First-principles data

Crystal & Symmetry & Theory & Formation energy [eV per atom] \\
\hline
Ba2 N5 Zr2 & P4/mmm & r²SCAN & -0.99 \\
Pt3NiGe4 & Pm & PET-OMat-S (machine-learned potential) & -0.42 \\
GdPdAl & P-62m & MACE-MPA-0 (machine-learned potential) & -0.85 \\
Al3 S2 & R-3m & PBEsol & -0.44 \\
Ag1 Mn1 S2 & P6_3/mmc & PBEsol & -0.44 \\
HfB12 & Fm-3m & PET-OMat-S (machine-learned potential) & -0.19 \\
As2 O4 Sr3 Te2 & R-3m & rVV10 & -1.71 \\
Ag2 Au6 Mn1 & C2/m & r²SCAN & -0.15 \\